When NaBeF₃ in No. 9 is calculated with r2SCAN+rVV10, the min ω_opt(Γ) is 114 cm^-1 and the highest optical phonon frequency for q → 0 including the nonanalytic term is 1066 cm^-1.